First-principles data

| formula | symmetry | case | method | result |
|---|---|---|---|---|
| ReWS4 | No. 6 | 2D sheet, N = 2 layers | LDA | density of states within about 0.2 eV of the Fermi level 0.458 states/eV per atom |
| PtNi3 | No. 12 | (001) slab, film thickness 8.5 Å | PBE | density of states within about 0.2 eV of the Fermi level 1.690 states/eV per atom; spin polarisation near the Fermi level -76.37 %; largest spin moment on one atom 0.823 μB |
| PdNiGeSi | No. 26 | (010) slab, film thickness 12.1 Å | PBEsol | density of states within about 0.2 eV of the Fermi level 0.427 states/eV per atom |
| Mn3Ga | No. 194 | (0001) slab, film thickness 4.0 Å | LDA | density of states within about 0.2 eV of the Fermi level 1.172 states/eV per atom; spin polarisation near the Fermi level 25.42 %; largest spin moment on one atom 0.246 μB |